Simulation summary

Within GGA-PBEsol, TiZrHf2Si4 (Pm, #6) (at a (001) biaxial strain of +4.5%, indices referred to the ordered structure's axes) is found to have a near-Fermi-level density of states (DOS, window half-width ≈ 0.4 eV) of 0.338 states/eV per atom.
Within r²SCAN, AlCo8Nb3 (C2/m, #12) is found to have a near-Fermi-level density of states (DOS, window half-width ≈ 0.4 eV) of 0.620 states/eV per atom.
Cd4SO3 (Pm-3m, #221) was studied in GGA-PBEsol (remark: doubtful), where its near-Fermi-level density of states (DOS, window half-width ≈ 0.4 eV) equals 0.024 states/eV per atom.
Within GGA-PBE, Nb2V3TaN6 (P-6, #174) is found to have a near-Fermi-level density of states (DOS, window half-width ≈ 0.4 eV) of 0.271 states/eV per atom and an enthalpy of mixing ΔH_mix from the P-62m end members Ta2NbN3 and V2NbN3 of -7.957 meV per atom.